Calculated properties

Crystal, Case, Theory, Remark, Result
Si(110):H (1 H per top Si), "etch step (*Si)(*SiH)2SiH + HBr(g) → (*SiH)2SiHBr + *SiH (HBr breaking the Si-Si back bond), 1.25 nm² cell", transition-state theory on r2SCAN+rVV10, this method missed its lab check on barriers, "log10 of the rate of crossing the barrier in s⁻¹ (from the gas at 1 Torr, per free site, 25 °C) -29.7; log10 of the rate of crossing the barrier in s⁻¹ (from the gas at 1 Torr, per free site, 250 °C) -15.7; log10 of the rate of crossing the barrier in s⁻¹ (from the gas at 1 Torr, per free site, 600 °C) -8.1; log10 of the rate constant of crossing the barrier in s⁻¹ (from the adsorbed state, 25 °C) -22.6"
amorphous SiO2 with an OH coverage of 4.1 nm⁻², "etch step (*O)2Si(OH)2 + HCl(g) → (*O)SiCl(OH)2 + *OH (HCl breaking the Si-O back bond), at a site where one Si atom starts bonded to O at 1.60, O at 1.63, O at 1.64, O at 1.64 Å, 1.45 nm² cell", transition-state theory on HSE06-D3(BJ)//r2SCAN+rVV10, "r2SCAN+rVV10 missed its lab check on barriers; one patch of a glass that a learned potential made; one site of one small amorphous model; the surface is metastable, as it has a lower form", "log10 of the rate of crossing the barrier in s⁻¹ (from the gas at 1 Torr, per free site, 25 °C) -18.2; log10 of the rate of crossing the barrier in s⁻¹ (from the gas at 1 Torr, per free site, 250 °C) -9.4; log10 of the rate of crossing the barrier in s⁻¹ (from the gas at 1 Torr, per free site, 600 °C) -4.6; log10 of the rate constant of crossing the barrier in s⁻¹ (from the adsorbed state, 25 °C) -14.1; log10 of the rate constant of crossing the barrier in s⁻¹ (from the adsorbed state, 250 °C) -3.1; log10 of the rate constant of crossing the barrier in s⁻¹ (from the adsorbed state, 600 °C) 2.7"